Calculated properties

crystal  space group  system  theory  remark  result
RbVO₃ (rubidium metavanadate)  Pbcm  (010) face, O-terminated, with Rb beneath  DFT-r2SCAN  -  filled surface states above valence top 0.25 eV; tensile surface stress averaged over directions 0.2 N/m
monoclinic zirconium dioxide  -  scandium–tantalum complex (Sc_Zr–Ta_Zr)  PBE0  -  transition level above valence band (+2/+1) 0.67 eV; transition level above valence band (+1/0) 0.76 eV; transition level above valence band (0/-1) 5.16 eV
intermetallic Ba₅InGa₂  I4/mcm  (101) face, In-terminated, with Ba beneath and, on the other side, Ba-terminated, with Ga beneath  DFT-r2SCAN  -  mean surface energy 0.50 J/m²; mean tensile surface stress averaged over directions 0.0 N/m
tantalum rhodium antimonide (Ta₄Rh₅Sb₅)  I-4  (312) face, Rh-terminated, with Ta₄Rh₃Sb₄ beneath and, on the other side, RhSb-terminated, with Ta₄Rh₃Sb₄ beneath  DFT-r2SCAN  -  mean surface energy 1.80 J/m²; mean tensile surface stress averaged over directions 2.0 N/m
ordered Mg₀.₂₅Hg₀.₂₅Zn₀.₅S  I-42m  nitrogen substitutional on sulfur (N_S)  DFT-HSE06  -  transition level above valence band (+3/+1) 0.36 eV; transition level below conduction band (+3/+1) 2.32 eV; transition level above valence band (+1/-1) 0.72 eV; transition level below conduction band (+1/-1) 1.96 eV
rhodium bismuth telluride (Rh₃Bi₂Te₂)  C2/m  -  r2SCAN+rVV10  -  states at Fermi level with spin-orbit coupling 0.59 per eV per atom
matlockite-type SrClF  P4/nmm  F vacancy  r2SCAN with HSE06 band edges  -  transition level above valence band (+1/0) 5.35 eV; transition level below conduction band (+1/0) 2.02 eV; transition level above valence band (0/-1) 6.91 eV; transition level below conduction band (0/-1) 0.46 eV
ordered Mg₀.₅Zn₀.₅Se  R3m  lithium substitutional on zinc (Li_Zn)  r2SCAN+rVV10 with HSE06 band edges  further charges may be stable  emission width at 300 K (electron capture at charge 0) 0.41 eV
MgCdO2  R3m  Mg vacancy  r2SCAN with HSE06 band edges  -  transition level above valence band (+2/+1) 0.25 eV; transition level below conduction band (+2/+1) 1.92 eV; transition level above valence band (-1/-2) 1.61 eV; transition level below conduction band (-1/-2) 0.56 eV
Bi12SiO20  I23  Si vacancy, in the growth that favours it most  r2SCAN with HSE06 band edges  further charges may be stable  formation energy with Fermi level at valence band top (charge +2) 2.15 eV; formation energy with Fermi level at valence band top (charge +1) 2.44 eV; formation energy with Fermi level at valence band top (charge 0) 3.75 eV; formation energy with Fermi level at valence band top (charge -1) 5.01 eV; formation energy with Fermi level at valence band top (charge -2) 6.84 eV; formation energy with Fermi level at valence band top (charge -4) 8.80 eV
strontium manganese nitride (Sr₅Mn₂N₆)  C2/c  (11-1) face, terminated by Sr (out of SrN), with N (out of SrN) and Sr beneath  DFT-r2SCAN  -  filled surface states above valence top 0.40 eV; tensile surface stress averaged over directions 0.3 N/m
ordered In₀.₅Ga₀.₅As  I-42d  (101) face, terminated by a half layer of As, with Ga beneath, from the bulk band edges  DFT-HSE06  -  electron affinity 4.03 eV